r2SCAN+rVV10 predicts that lone zinc atom on a free-standing one-layer 1H-MoTe2 membrane with one missing Te atom in the top face (transition state for permeation through the layer) has a deformation energy, E_def, of the 2D sheet of 2.99 eV.

r2SCAN+rVV10 predicts that a single F atom on a pristine freestanding 1H-WSe2 monolayer (at the penetration transition state) has a membrane deformation energy of 1.78 eV and a total magnetization of 1 Bohr magnetons.

r2SCAN+rVV10 gives Na adatom on freestanding pristine 1H-WSe2 monolayer, biaxially stretched by 2% (transition state for permeation through the layer) a deformation energy, E_def, of the 2D sheet of 5.19 eV.

r2SCAN+rVV10 gives Na adatom on free-standing single-layer 1H-MoS2 under 6% biaxial tensile strain, with one S vacancy in the top face and one in the bottom face as close as possible (transition state for permeation through the layer) (remark: the highest hop lies on one face, not in the crossing) a deformation energy, E_def, of the 2D sheet of 1.15 eV.

r2SCAN+rVV10 gives lone Sr atom on a substrate-free pristine 1T-HfS2 single layer (transition state for permeation through the layer) a deformation energy, E_def, of the 2D sheet of 5.64 eV.

r2SCAN+rVV10 gives single Ti atom on freestanding pristine monolayer 1H-MoSe2 (transition state for permeation through the layer) (remark: the saddle is unconfirmed; the highest hop lies on one face, not in the crossing) a deformation energy, E_def, of the 2D sheet of 4.13 eV.